Computed values

## trigonal Mo2ErTlO8 (P-3m1, trigonal)
DFT-HSE06 results
remark: 4f levels left out
calculated band gap Eg: 5.1 eV